Calculated properties

Calculations on CaP (space group P-6m2) with r2SCAN (remark: without LO-TO splitting) yield a highest zone-center phonon of 332 cm⁻¹.